Simulation summary

Compound & Case & Theory & Remark & Result \\
\hline
dissociation of adsorbed HCHO into adsorbed CH$_2$ and O on PF$_3$-precovered Rh(111) (3.0 PF$_3$ per nm²) & slab area 1.01 × 10⁻¹⁴ cm² per cell & rev-vdW-DF2 & this method missed its lab check on clean surfaces' barriers & activation barrier relative to the adsorbed reactant 1.08 eV; reverse activation barrier from the separately adsorbed products 1.32 eV; transition-state energy relative to that on the clean surface, both referenced to the gas phase -0.04 eV \\
reaction HCOOH* → HCOO* + H* on Ru(10$\bar{1}$5) precovered with 0.6 p-cymene per nm² & 1.69 nm² cell, cymene: p-cymene & r2SCAN+rVV10//rev-vdW-DF2 & the same calculation in rev-vdW-DF2 missed its lab check on clean surfaces' barriers; an adsorbed state may be short-lived; the search may have missed a lower arrangement of the layer & activation barrier relative to the adsorbed reactant 0.59 eV \\
the reaction Ir(C2H4)2(Cp)* → Ir(cyclo[CCHCHCHCH])(C2H4)2* + H* on Ir(100) & - & rev-vdW-DF2 & this method missed its lab check & activation barrier relative to the adsorbed reactant 0.58 eV; transition-state level on the energy profile, with the gas-phase reactant as zero -1.03 eV \\
the reaction SiCl2* → SiCl* + Cl* on Mo/Si-terminated tetragonal MoSi2(110) & - & optB88-vdW//rev-vdW-DF2 & the same calculation in rev-vdW-DF2 missed its lab check & activation barrier relative to the adsorbed reactant 0.12 eV; transition-state level on the energy profile, with the gas-phase reactant as zero -2.34 eV \\